Simulation summary

The initial uptake of (2,4-dimethylpentadienyl)(ethylcyclopentadienyl)ruthenium with no inhibitor on clean Cu(111) vs. SiOCH modelled as methylated a-SiO2 with 2.8 Si-CH3/nm² and 1.4 OH/nm² (gas-phase precursor at a pressure of 10 Pa) was studied in transition-state theory on optB88-vdW//r2SCAN+rVV10 (no better than guessing on published processes) (remark: r2SCAN+rVV10 missed its lab check on sticking probabilities; first steps on ideal surfaces, not a film's selectivity; one patch of a glass that a learned potential made; the slab may have a lower form; this approach missed its lab check on selectivity; uptake on Cu(111) may be too high; uptake on SiOCH may be too low), where its log10 of the uptake rate on Cu(111) over that on SiOCH (250 °C) equals 2.1 and its log10 of the uptake rate on Cu(111) over that on SiOCH (350 °C) equals 1.4.